{"formula": "amorphous In-Ga-Zn oxide (In:Ga:Zn = 3:2:1)", "case": "In atom (bonded to 5 O at 2.03 to 2.27 Å), defect-free, quenched sample 2", "xc": "LAK on r²SCAN geometries", "remark": "such values missed their lab check, which had only other elements; a learned potential made the glass", "¹¹⁵In NQCC (C_Q) [MHz]": 125}
{"formula": "a-InGaZnO4 at a low density of 5.24 g/cm³", "case": "In atom (bonded to 5 O; 2.64 Å from the defect) at interstitial H (charge +1; as a hydroxyl; nearest metals Zn at 2.6 Å, In at 2.6 Å, In at 2.7 Å, Zn at 2.9 Å and Zn at 3.1 Å)", "xc": "LAK on r²SCAN geometries", "remark": "such values missed their lab check, which had only other elements; a learned potential made the glass", "¹¹⁵In NQCC (C_Q) [MHz]": -142}
{"formula": "amorphous ternary oxide containing indium and zinc in a mole ratio of 1 to 1", "case": "In atom (bonded to 6 O; 3.49 Å from the defect) at interstitial H (charge -1; as a hydroxyl; nearest metals In at 2.6 Å, Zn at 2.6 Å, In at 2.6 Å, Zn at 2.7 Å and In at 2.9 Å)", "xc": "HSE06 on r²SCAN geometries", "remark": "such values missed their lab check, which had only other elements; a learned potential made the glass; it may ionize in a larger cell; metals trap two of the electrons, and in HSE06 such forms are almost never as stable as charge +1", "¹¹⁵In NQCC (C_Q) [MHz]": 213}
{"formula": "amorphous In-Ga-Zn oxide (In:Ga:Zn = 3:1:2)", "case": "In atom (bonded to 5 O; 3.54 Å from the defect) at interstitial H (charge -1; as H on metal; nearest metals Ga at 1.6 Å, In at 2.2 Å, Zn at 3.2 Å, Zn at 3.3 Å and Zn at 3.3 Å)", "xc": "LAK on r²SCAN geometries", "remark": "such values missed their lab check, which had only other elements; a learned potential made the glass; usually not the lowest form at this charge; the sign means little, as η is near 1", "¹¹⁵In NQCC (C_Q) [MHz]": -194}
{"formula": "amorphous-phase In2O3", "case": "In atom (bonded to 5 O; 2.85 Å from the defect) at an O vacancy (charge +2; the missing O was bonded to 4 In; nearest metals In at 2.2 Å, In at 2.5 Å, In at 2.9 Å, In at 3.0 Å and In at 3.6 Å)", "xc": "LAK on r²SCAN geometries", "remark": "such values missed their lab check, which had only other elements; a learned potential made the glass", "¹¹⁵In NQCC (C_Q) [MHz]": 295}
{"formula": "amorphous In-Ga-Zn-O (In:Ga:Zn = 10:1:1)", "case": "In atom (bonded to 5 O at 2.05 to 2.29 Å), quenched structure 1, no defects", "xc": "DFT (r2SCAN)", "remark": "such values missed their lab check, which had only other elements; a learned potential made the glass", "¹¹⁵In NQCC (C_Q) [MHz]": 193, "EFG asymmetry parameter η": 0.39}
{"formula": "amorphous In-Ga-Zn-O (In:Ga:Zn = 2:1:1)", "case": "In atom (bonded to 5 O; to 4 O without the defect; 3.26 Å from the defect) at an O vacancy holding one H (charge -1; as H on metal; the missing O was bonded to 3 In and 1 Zn; nearest metals In at 2.0 Å, In at 2.1 Å, Zn at 2.3 Å, In at 2.5 Å and Zn at 3.3 Å)", "xc": "DFT (r2SCAN)", "remark": "such values missed their lab check, which had only other elements; a learned potential made the glass; it may ionize in a larger cell; metals trap two of the electrons, and in HSE06 such forms are almost never as stable as charge +1; includes a lasting rearrangement of the glass", "¹¹⁵In NQCC (C_Q) [MHz]": -167, "EFG asymmetry parameter η": 0.13}
{"formula": "amorphous In-Ga-Zn-O (In:Ga:Zn = 1:1:2)", "case": "In atom (bonded to 6 O; 2.70 Å from the defect) at interstitial H (charge -1; as a hydroxyl; nearest metals Ga at 2.5 Å, In at 2.7 Å, Ga at 2.8 Å, In at 3.0 Å and Zn at 3.1 Å)", "xc": "LAK on r²SCAN geometries", "remark": "such values missed their lab check, which had only other elements; a learned potential made the glass; the structure isn't a minimum in HSE06; metals trap two of the electrons, and in HSE06 such forms are almost never as stable as charge +1; includes a lasting rearrangement of the glass", "¹¹⁵In NQCC (C_Q) [MHz]": 173}